## AgGaCl3Br in P1
mTASK results
computed smallest direct gap: 5.083 eV

## tetragonal LiMgNaS₂ in I-4m2
DFT (PBEsol) results
formation energy: -1.2 eV per atom

## tetragonal Au₂GaY₃ in P4/mmm
DFT (PBEsol) results
phonon-limited resistivity at 300 K: 44 μΩ cm

## orthorhombic CGe₅ in Imm2
revTPSS results
computed band gap: 0.0 eV

## monoclinic magnesium metastannate in P2₁/m, -1.5% biaxial strain in the (001) plane
optB88-vdW results
energy relative to the unstrained cell: 3.039 meV/atom
mean in-plane stress, positive in tension: -2.123 GPa

## Y3RhIn2Al3 in P-62m
SevenNet-l3i5 (machine-learned potential) results
elastic constant C44: 40.07 GPa
Poisson's ratio (Hill average): 0.319
longitudinal speed of sound in a polycrystal: 4.500 km/s
transverse speed of sound in a polycrystal: 2.320 km/s
elastic Debye temperature: 276.2 K

## rhombohedral AgCa₂Pd₃ in R-3m
HSE06 hybrid DFT results
remark: without LO-TO splitting
highest zone-center phonon: 232 cm⁻¹

## tetragonal F₄Rb₂Ta in I4/mmm, on the lattice of Rb2VF4
WC results
computed band gap: 0.0 eV

## cubic nickel disilicide in Fm-3m, +2% uniaxial strain along [110]
GFN1-xTB (tight binding) results
remark: without LO-TO splitting
highest zone-center phonon: 226 cm⁻¹

## orthorhombic tellurium in Cmmm
rev-vdW-DF2 results
density of states within about 0.4 eV of the Fermi level: 0.619 states/eV per atom

## orthorhombic Cd₃Mg₂S₅ in Imm2, +2% biaxial strain in the (100) plane
HISS results
computed smallest direct gap: 3.039 eV

## monoclinic AlAs₃GaIn₂P in Cm, -2% biaxial strain in the (001) plane
HSE06 hybrid DFT results
computed smallest direct gap: 1.318 eV
energy relative to the unstrained cell: 7.844 meV/atom
mean in-plane stress, positive in tension: -2.579 GPa